Formula, Space group, Functional, Number of electrons in occupied 3d states per Ti atom, "Titanium 3d band centre (filled states only, Fermi level at zero) [eV]", Number of electrons in occupied 3d states per V atom, "Vanadium 3d band centre (filled states only, Fermi level at zero) [eV]", Number of electrons in occupied 4d states per Ru atom, "Ruthenium 4d band centre (filled states only, Fermi level at zero) [eV]"
RuV2Ti, Immm, r²SCAN, 2.9, -2.12, 3.9, -1.54, 7.4, -3.10